Simulation summary

compound  space group  theory  r2SCAN SHC [ħ/e S/cm]  unconventional spin Hall conductivity (r²SCAN, spin polarisation along the spin flow) [ħ/e S/cm]
NaLiPbSnBi6  R3m, #160  r2SCAN, intrinsic part, bands filled at 300 K  765  160
PbBi8Sb4As3  R3m, #160  r2SCAN, intrinsic part, bands filled at 300 K  471  388
Sc4Os3Pb  Im-3m  r2SCAN, intrinsic part, bands filled at 300 K  215  0
Pt4IrSe4  P21/c  r2SCAN, intrinsic part, bands filled at 300 K  73  347
MoOs4B5  P-6m2, #187  r2SCAN, intrinsic part, bands filled at 300 K  198  42
BaPt3  R-3m  r2SCAN, intrinsic part, bands filled at 300 K  120  141
NaAu2Tl  Pmma, #51  r2SCAN, intrinsic part, bands filled at 300 K  257  395
W2Ir3B5  Amm2  r2SCAN, intrinsic part, bands filled at 300 K  45  62